Simulation summary

LAK on r2SCAN geometries predicts that an O atom (bonded to 1 Ga and 3 Zn at 1.94 to 2.15 Å) in a-GaZnO (Ga:Zn = 1:1) (defect-free quenched configuration #8) (remark: such values missed their lab check; a learned potential made the glass) has a quadrupole coupling C_Q of ¹⁷O of 2.30 MHz. HSE06 on r2SCAN geometries predicts that an O atom (bonded to 2 Ga and 1 Zn; 2.87 Å from the defect) at an O vacancy with one H 2.1 Å away (charge -1; as H on metal; the missing O was bonded to 3 Ga; the metals nearest to the vacant site are Ga at 1.5 Å, Ga at 1.6 Å, Ga at 2.1 Å, Ga at 3.2 Å and Zn at 3.3 Å) in amorphous Ga-Zn oxide (Ga:Zn = 5:1) (remark: such values missed their lab check; a learned potential made the glass; metals trap two of the electrons) has a quadrupole coupling C_Q of ¹⁷O of 5.61 MHz. LAK on r2SCAN geometries gives an O atom (bonded to 3 In and 1 Ga; 3.44 Å from the defect) at interstitial H (charge +1; as a hydroxyl; nearest metals Ga at 2.4 Å, Ga at 2.5 Å, In at 2.6 Å, In at 2.6 Å and In at 2.7 Å) in a-InGaO (In:Ga = 1:1) (remark: such values missed their lab check; a learned potential made the glass) a quadrupole coupling C_Q of ¹⁷O of 1.77 MHz. LAK on r2SCAN geometries gives an O atom (bonded to 4 In; 3.86 Å from the defect) at interstitial H (charge +1; as a hydroxyl; nearest metals In at 2.4 Å, In at 2.4 Å, In at 2.5 Å, In at 2.7 Å and In at 3.5 Å) in amorphous In2O3 (a-In2O3) (remark: such values missed their lab check; a learned potential made the glass; the structure isn't a minimum in HSE06) a quadrupole coupling C_Q of ¹⁷O of 3.28 MHz. HSE06 on r2SCAN geometries predicts that an O atom (bonded to 1 In and 2 Ga; 2.67 Å from the defect) at interstitial H (charge +1; as a hydroxyl; nearest metals Ga at 2.2 Å, Ga at 2.5 Å, In at 2.6 Å, Ga at 2.8 Å and Ga at 3.0 Å) in a-InGaO (In:Ga = 1:5) (remark: such values missed their lab check; a learned potential made the glass) has a quadrupole coupling C_Q of ¹⁷O of 4.65 MHz. LAK on r2SCAN geometries gives an O atom (bonded to 1 Ga and 2 Zn; to 1 In, 1 Ga and 1 Zn without the defect; 2.77 Å from the defect) at an O vacancy holding one H (charge -1; as H on metal; the missing O was bonded to 1 Ga and 2 Zn; nearest metals Ga at 1.8 Å, Zn at 1.9 Å, Zn at 2.5 Å, Ga at 2.9 Å and Zn at 3.4 Å) in amorphous 1:3:6 indium-gallium-zinc oxide (remark: such values missed their lab check; a learned potential made the glass; it may ionize in a larger cell; metals trap two of the electrons, and in HSE06 such forms are almost never as stable as charge +1) a quadrupole coupling C_Q of ¹⁷O of 5.02 MHz. HSE06 on r2SCAN geometries predicts that an O atom (bonded to 2 Ga and 1 Zn; 2.74 Å from the defect) at an O vacancy holding one H (charge -1; as H on metal; the missing O was bonded to 1 In and 2 Zn; nearest metals Zn at 1.7 Å, Zn at 1.9 Å, In at 2.3 Å, Ga at 3.3 Å and Ga at 3.7 Å) in amorphous In-Ga-Zn oxide (In:Ga:Zn = 1:2:1) (remark: such values missed their lab check; a learned potential made the glass; metals trap two of the electrons, and in HSE06 such forms are almost never as stable as charge +1) has a quadrupole coupling C_Q of ¹⁷O of 4.15 MHz. LAK on r2SCAN geometries predicts that an O atom (bonded to 2 Ga and 1 Zn at 1.83 to 1.99 Å) in amorphous 1:3:2 indium-gallium-zinc oxide (defect-free quenched configuration #8) (remark: such values missed their lab check; a learned potential made the glass) has a quadrupole coupling C_Q of ¹⁷O of 4.71 MHz. r2SCAN gives an O atom (bonded to 1 In and 2 Ga; 3.51 Å from the defect) at an O vacancy holding one H (charge +1; as H on metal; the missing O was bonded to 1 In and 2 Ga; nearest metals Ga at 1.7 Å, In at 2.0 Å, Ga at 2.6 Å, Ga at 3.3 Å and In at 3.4 Å) in amorphous In-Ga oxide (In:Ga = 1:2) (remark: such values missed their lab check; a learned potential made the glass) a quadrupole coupling C_Q of ¹⁷O of 5.32 MHz and a field-gradient asymmetry η of 0.47. HSE06 on r2SCAN geometries predicts that an O atom (bonded to 2 Ga and 1 Zn; 2.45 Å from the defect) at an O vacancy with one H 3.0 Å away (charge -1; as H on metal; the missing O was bonded to 2 Ga and 2 Zn; the metals nearest to the vacant site are Ga at 1.1 Å, Ga at 1.7 Å, Zn at 2.5 Å, Ga at 3.2 Å and Zn at 3.4 Å) in a-GaZnO (Ga:Zn = 2:1) (remark: such values missed their lab check; a learned potential made the glass; metals trap two of the electrons; includes a lasting rearrangement of the glass) has a quadrupole coupling C_Q of ¹⁷O of 5.12 MHz. HSE06 on r2SCAN geometries predicts that an O atom (bonded to 1 In, 1 Ga and 2 Zn; 2.66 Å from the defect) at an O vacancy holding one H (charge -1; as H on metal; the missing O was bonded to 2 In and 1 Ga; nearest metals In at 1.9 Å, Ga at 1.9 Å, In at 2.4 Å, Zn at 2.6 Å and Zn at 3.3 Å) in amorphous 2:1:3 indium-gallium-zinc oxide (remark: such values missed their lab check; a learned potential made the glass; it may ionize in a larger cell; metals trap two of the electrons, and in HSE06 such forms are almost never as stable as charge +1) has a quadrupole coupling C_Q of ¹⁷O of 2.28 MHz. r2SCAN with semicore states gives an O atom (bonded to 2 In and 1 Ga at 1.85 to 2.11 Å) in amorphous In-Ga-Zn oxide (In:Ga:Zn = 1:1:2) (defect-free, quenched sample 7) (remark: such values missed their lab check; a learned potential made the glass) a quadrupole coupling C_Q of ¹⁷O of 5.27 MHz. LAK on r2SCAN geometries gives an O atom (bonded to 3 In at 2.06 to 2.10 Å) in amorphous In-Ga oxide (In:Ga = 2:1) (defect-free, quenched sample 6) (remark: such values missed their lab check; a learned potential made the glass) a quadrupole coupling C_Q of ¹⁷O of 4.67 MHz. HSE06 on r2SCAN geometries predicts that an O atom (bonded to 2 In and 1 Ga; 3.02 Å from the defect) at an O vacancy holding one H (charge +1; as H on metal; the missing O was bonded to 3 Ga; nearest metals Ga at 1.8 Å, Ga at 2.0 Å, Ga at 2.5 Å, Ga at 3.4 Å and In at 3.6 Å) in amorphous In-Ga-Zn oxide (In:Ga:Zn = 1:4:1) (remark: such values missed their lab check; a learned potential made the glass) has a quadrupole coupling C_Q of ¹⁷O of 6.13 MHz. LAK on r2SCAN geometries predicts that an O atom (bonded to 1 In and 3 Zn; 3.35 Å from the defect) at interstitial H (charge +1; as a hydroxyl; nearest metals Zn at 2.5 Å, In at 2.6 Å, In at 2.7 Å, Zn at 2.9 Å and In at 3.1 Å) in amorphous In-Ga-Zn oxide (In:Ga:Zn = 2:1:2) (remark: such values missed their lab check; a learned potential made the glass) has a quadrupole coupling C_Q of ¹⁷O of -3.23 MHz. LAK on r2SCAN geometries gives an O atom (bonded to 1 In and 3 Zn; 2.82 Å from the defect) at an O vacancy holding one H (charge +1; as H on metal; the missing O was bonded to 2 In and 2 Zn; nearest metals Zn at 1.9 Å, In at 2.0 Å, Zn at 2.3 Å, In at 2.4 Å and Zn at 3.3 Å) in a-InZnO (In:Zn = 1:2) (remark: such values missed their lab check; a learned potential made the glass) a quadrupole coupling C_Q of ¹⁷O of 1.49 MHz. r2SCAN gives an O atom (bonded to 3 In and 1 Ga; 2.38 Å from the defect) at an O vacancy holding two H (charge +2; as one H on metal and a hydroxyl; the missing O was bonded to 2 In and 1 Ga; nearest metals Ga at 1.8 Å, In at 2.0 Å, In at 2.3 Å, In at 3.2 Å and In at 3.5 Å) in amorphous 10:1:1 indium-gallium-zinc oxide (remark: such values missed their lab check; a learned potential made the glass; the sign means little, as η is near 1) a quadrupole coupling C_Q of ¹⁷O of 2.90 MHz and a field-gradient asymmetry η of 0.98. LAK on r2SCAN geometries gives an O atom (bonded to 2 In and 1 Zn at 1.84 to 2.06 Å) in amorphous In-Ga-Zn oxide (In:Ga:Zn = 4:1:1) (defect-free, quenched sample 6) (remark: such values missed their lab check; a learned potential made the glass) a quadrupole coupling C_Q of ¹⁷O of 5.02 MHz. r2SCAN gives an O atom (bonded to 2 Ga and 1 Zn; 3.23 Å from the defect) at an O vacancy holding two H (charge 0; as two H on metals; the missing O was bonded to 1 Ga and 3 Zn; nearest metals Ga at 1.8 Å, Zn at 2.1 Å, Zn at 2.2 Å, Zn at 3.1 Å and Zn at 3.2 Å) in amorphous Ga-Zn oxide (Ga:Zn = 1:2) (remark: such values missed their lab check; a learned potential made the glass; includes a lasting rearrangement of the glass) a quadrupole coupling C_Q of ¹⁷O of 5.32 MHz and a field-gradient asymmetry η of 0.66. LAK on r2SCAN geometries predicts that an O atom (bonded to 3 In and 1 Zn; 3.39 Å from the defect) at interstitial H (charge -1; as a hydroxyl; nearest metals In at 2.5 Å, In at 2.7 Å, In at 2.8 Å, In at 2.8 Å and In at 3.1 Å) in amorphous In-Zn oxide (In:Zn = 1:1) (remark: such values missed their lab check; a learned potential made the glass; it may ionize in a larger cell; metals trap two of the electrons, and in HSE06 such forms are almost never as stable as charge +1) has a quadrupole coupling C_Q of ¹⁷O of -1.64 MHz. r2SCAN gives an O atom (bonded to 2 In and 1 Ga; 3.39 Å from the defect) at an O vacancy (charge 0; the missing O was bonded to 1 In and 2 Ga; nearest metals Ga at 1.5 Å, In at 1.9 Å, Ga at 2.2 Å, Ga at 3.4 Å and Ga at 3.5 Å) in amorphous 3:2:1 indium-gallium-zinc oxide (remark: such values missed their lab check; a learned potential made the glass) a quadrupole coupling C_Q of ¹⁷O of 5.97 MHz and a field-gradient asymmetry η of 0.05. r2SCAN predicts that an O atom (bonded to 3 In and 1 Zn; 2.70 Å from the defect) at an O vacancy holding two H (charge +2; as one H on metal and a hydroxyl; the missing O was bonded to 3 In; nearest metals In at 2.0 Å, In at 2.3 Å, In at 2.7 Å, Zn at 2.8 Å and In at 3.5 Å) in amorphous In-Zn oxide (In:Zn = 5:1) (remark: such values missed their lab check; a learned potential made the glass) has a quadrupole coupling C_Q of ¹⁷O of -1.09 MHz and a field-gradient asymmetry η of 0.50. LAK on r2SCAN geometries predicts that an O atom (bonded to 1 In, 2 Ga and 1 Zn at 1.89 to 2.33 Å) in amorphous 2:3:1 indium-gallium-zinc oxide (defect-free quenched configuration #4) (remark: such values missed their lab check; a learned potential made the glass) has a quadrupole coupling C_Q of ¹⁷O of -2.68 MHz. r2SCAN gives an O atom (bonded to 2 In and 2 Ga; 3.63 Å from the defect) at interstitial H (charge +1; as a hydroxyl; nearest metals Ga at 2.5 Å, In at 2.5 Å, In at 2.6 Å, In at 2.6 Å and In at 3.1 Å) in a-InGaO (In:Ga = 3:1) (remark: such values missed their lab check; a learned potential made the glass) a quadrupole coupling C_Q of ¹⁷O of 3.08 MHz and a field-gradient asymmetry η of 0.08. r2SCAN gives an O atom (bonded to 3 Ga; 2.84 Å from the defect) at an O vacancy holding one H (charge +1; as H on metal; the missing O was bonded to 3 Ga; nearest metals Ga at 1.8 Å, Ga at 2.2 Å, Ga at 2.3 Å, Ga at 3.1 Å and Ga at 3.6 Å) in amorphous Ga2O3 (a-Ga2O3) (remark: such values missed their lab check; a learned potential made the glass) a quadrupole coupling C_Q of ¹⁷O of 6.42 MHz and a field-gradient asymmetry η of 0.31. HSE06 on r2SCAN geometries gives an O atom (bonded to 4 In; 3.84 Å from the defect) at an O vacancy with one H 2.2 Å away (charge -1; as H on metal; the missing O was bonded to 2 In and 1 Zn; the metals nearest to the vacant site are In at 1.6 Å, Zn at 1.7 Å, In at 2.4 Å, Ga at 3.3 Å and In at 3.5 Å) in amorphous 3:1:1 indium-gallium-zinc oxide (remark: such values missed their lab check; a learned potential made the glass; it may ionize in a larger cell; metals trap two of the electrons, and in HSE06 such forms are almost never as stable as charge +1) a quadrupole coupling C_Q of ¹⁷O of -2.07 MHz. r2SCAN predicts that an O atom (bonded to 1 In and 3 Zn; 3.94 Å from the defect) at interstitial H (charge +1; as a hydroxyl; nearest metals Zn at 2.4 Å, Zn at 2.6 Å, In at 2.7 Å, In at 2.9 Å and In at 2.9 Å) in a-InZnO (In:Zn = 2:1) (remark: such values missed their lab check; a learned potential made the glass) has a quadrupole coupling C_Q of ¹⁷O of 1.29 MHz and a field-gradient asymmetry η of 0.47. r2SCAN gives an O atom (bonded to 3 In; 3.02 Å from the defect) at interstitial H (charge -1; as H on metal; nearest metals In at 1.8 Å, Zn at 2.0 Å, Ga at 2.7 Å, In at 2.8 Å and Zn at 2.9 Å) in amorphous 3:1:2 indium-gallium-zinc oxide (remark: such values missed their lab check; a learned potential made the glass; usually not the lowest form at this charge; includes a lasting rearrangement of the glass) a quadrupole coupling C_Q of ¹⁷O of 5.01 MHz and a field-gradient asymmetry η of 0.70. LAK on r2SCAN geometries gives an O atom (bonded to 1 In and 3 Zn at 1.95 to 2.11 Å) in amorphous In-Zn oxide (In:Zn = 1:3) (defect-free, quenched sample 7) (remark: such values missed their lab check; a learned potential made the glass) a quadrupole coupling C_Q of ¹⁷O of -1.76 MHz. LAK on r2SCAN geometries gives an O atom (bonded to 1 In and 3 Zn; 2.79 Å from the defect) at interstitial H (charge -1; as H on metal; nearest metals Zn at 1.7 Å, In at 2.0 Å, Zn at 2.8 Å, In at 3.3 Å and Zn at 3.4 Å) in amorphous 1:1:4 indium-gallium-zinc oxide (remark: such values missed their lab check; a learned potential made the glass; usually not the lowest form at this charge; the sign means little, as η is near 1) a quadrupole coupling C_Q of ¹⁷O of 1.75 MHz. r2SCAN with semicore states gives an O atom (bonded to 4 Zn at 1.92 to 2.04 Å) in amorphous Ga-Zn oxide (Ga:Zn = 1:5) (defect-free, quenched sample 5) (remark: such values missed their lab check; a learned potential made the glass) a quadrupole coupling C_Q of ¹⁷O of 2.95 MHz. LAK on r2SCAN geometries gives an O atom (bonded to 1 In, 1 Ga and 1 Zn; 2.85 Å from the defect) at an O vacancy with one H 2.6 Å away (charge -1; as H on metal; the missing O was bonded to 2 In and 1 Zn; the metals nearest to the vacant site are In at 1.5 Å, In at 1.9 Å, Zn at 3.3 Å, Zn at 3.4 Å and Zn at 3.5 Å) in low-density non-crystalline InGaZnO4 (mass density 5.53 g/cm³) (remark: such values missed their lab check; a learned potential made the glass; the structure isn't a minimum in HSE06; metals trap two of the electrons, and in HSE06 such forms are almost never as stable as charge +1) a quadrupole coupling C_Q of ¹⁷O of 4.67 MHz.